LiLaAmSbO6 [P-1] / r2SCAN meta-GGA / shortest Sb–O distance: 1.98 Å / shortest Li–O distance: 2.10 Å / shortest Am–O distance: 2.34 Å / shortest La–O distance: 2.40 Å
orthorhombic FeSc<sub>3</sub> [Pnma, no. 62] / r2SCAN meta-GGA / 3d-projected local density of states at the Fermi level per eV per scandium atom: 0.44 / 3d-projected local density of states at the Fermi level per eV per iron atom: 0.50
tetragonal PdCs<sub>3</sub>H<sub>5</sub> [P4/mbm, no. 127] / r2SCAN meta-GGA / band gap pressure coefficient: -140 meV/GPa / calculated band-gap deformation potential dE_g/d ln V: 1.94 eV / calculated direct band gap deformation potential ∂E<sub>g</sub>,dir/∂ln V: 1.59 eV / bulk modulus of elasticity: 13.8 GPa
orthorhombic GaZn<sub>2</sub>SrSi [Imm2, no. 44] / r2SCAN meta-GGA / ε<sub>1</sub> at 633 nm: 13 / optical dielectric constant (imaginary part, 633 nm): 18